* a Ga vacancy near the interface of SiO2 on the polar faces of Al0.25Ga0.75N, 3.2 Å into the Al0.25Ga0.75N from interface 1, the metal face, (0001), of Al0.25Ga0.75N against SiO2, at a site bonded to 4 N, Fermi level at the VBM of Al0.25Ga0.75N, against α-Ga: DFT-r2SCAN (remark: one site in one model; not checked against measurements) defect formation energy in charge state 0 7.34 eV, defect formation energy in charge state -1 8.43 eV, defect formation energy in charge state -2 10.05 eV
* CH$_{2}$CH$_{2}$OH adsorbed on O-precovered Mo(110) with 10.7 O atoms per nm², supercell area of 1.12 nm²: RPBE//rev-vdW-DF2 (remark: the same calculation in rev-vdW-DF2 missed its lab check on clean surfaces; the layer rearranges into a lower form than its reference; the layer has a lower arrangement that the search missed) ΔE$_{f}$ (vs. CH$_{4}$(g), H$_{2}$O(g), H$_{2}$(g)) 2.54 eV, weakening of adsorption relative to the clean surface (positive if weaker) 0.35 eV
* CHCHCHC adsorbed on Al/Cu-terminated θ-CuAl2(101): RPBE//rev-vdW-DF2 (remark: the same calculation in rev-vdW-DF2 missed its lab check) formation energy relative to CH$_{4}$(g) and H$_{2}$(g) 6.73 eV
* Hf on the Si site near the interface of SiO$_{2}$ on Si$_{3}$N$_{4}$, 1.3 Å into the amorphous SiO2 from interface 2, at a site bonded to 1 N + 3 O, Fermi level at the VBM of amorphous Si3N4, against hcp Hf and Si: DFT-r2SCAN (remark: one site in one model; not checked against measurements) defect formation energy in charge state 0 -1.40 eV